First-principles data

* TiC (space group Fm-3m), dissolved Ir, rich limits set by the pure elements or spontaneous vacancies, ignoring other compounds: RPBE on r2SCAN geometries (remark: the same calculation in r2SCAN missed its lab check) Q (V_Ti mechanism, equilibrium, Ti-rich, from the most stable site) 9.65 eV, activation energy for C-vacancy-mediated diffusion at equilibrium under Ti-rich conditions, referenced to the most stable site 4.44 eV, activation energy for Ti-vacancy-mediated diffusion at equilibrium under C-rich conditions, referenced to the most stable site 9.15 eV, Q (V_C mechanism, equilibrium, C-rich, from the most stable site) 5.94 eV
* RuTi (space group Pm-3m, #221), rhenium impurity atoms dissolved, chemical-potential range limited by precipitation of the pure elements or by vacancies forming spontaneously, without other compounds as competing phases: r2SCAN (remark: this method missed its lab check; may not be converged with the cell's size; this route is in doubt) activation energy for Ti-vacancy-mediated diffusion at equilibrium under Ru-rich conditions, referenced to the most stable site 5.91 eV, Q (V_Ti mechanism, equilibrium, Ti-rich, from the most stable site) 11.00 eV